Formula  Space group  Theory  Remark  Magnetic moment per atom [μB per atom]
orthorhombic Mo₂Ir₂PtB₅  Imm2  r2SCAN  -  0.0
tetragonal Zn₈Ga₁₅Ge₈SbN₃₂  I4̄  r2SCANh  -  0.0
tetragonal Y₂Cd  I4/mmm  r2SCAN  -  0.0
rhombohedral RbInO₂  R3̄m  r2SCAN+rVV10  -  0.0
tetragonal Sc₄Co₃Cu  P4/mmm  r2SCAN  -  0.2
tetragonal CuCd₂AlS₄  I4̄2m  HSE06  -  0.0
orthorhombic Ta₄NbRe₃  Pmmm  revTPSS  -  0.0
hexagonal BaIn₂O₄  P6₃22  r2SCAN  -  0.0
rhombohedral Ta₄Os  R3̄m  r2SCAN  -  0.0
monoclinic TiS₃ (titanium trisulfide)  P2₁/m  r2SCAN+rVV10  -  0.0
γ2-Mn₅Al₈  R3m  r2SCAN  -  0.0
C15 YIr2  Fd-3m  revTPSS  -  0.0
orthorhombic Pt₂HfSi  Pnma  r2SCAN  -  0.0
triclinic Mg₁₅SnGe₈Si₈N₃₂  P1  r2SCANh  -  0.0
Sm2Co5B4  Fmmm  r2SCAN  4f moments left out  0.1
monoclinic BiZnVO₅  P2₁/c  r2SCAN+U  -  0.0
tetragonal CsAg₃Cu₄Al₈Te₁₆  I4̄  r2SCAN  -  0.0
FeGa2F9  P-3m1  HSEsol  -  0.0
triclinic Y₁₁FeF₃₆  P1  r2SCAN  the magnetic order is undecided  0.1
monoclinic Zn₂Ge₂AsP₃  C2  r2SCANh  -  0.0
cubic Li₇AsN₄  P4̄3m  r2SCAN  -  0.0
hexagonal Zr₆FeAl₂  P6̄2m  r2SCAN+rVV10  -  0.0
orthorhombic Pr₂(CN₂)NBr  Cmmm  HSE06  4f moments left out  0.0
MgMoN2  P63/mmc  HSEsol  -  0.0
triclinic Cs₄ZrTe₄  P1̄  r2SCAN+rVV10  -  0.0
milotaite (PdSbSe)  -  r2SCAN  -  0.0
monoclinic MgVSi₂O₆  C2/c  r2SCAN+U  -  0.0
Cd2ZnSe2S  Cmc21  r2SCAN  -  0.0
cubic Cs₃TbF₆  Fm3̄m  r2SCAN+rVV10  4f moments left out  0.0
hexagonal DyCdIn  P6̄2m  r2SCAN  4f moments left out  0.0
rhombohedral PtAlO₂  R3̄m  r2SCAN  -  0.0
cubic CdZn₃S₄  P4̄3m  HSE06+D3  -  0.0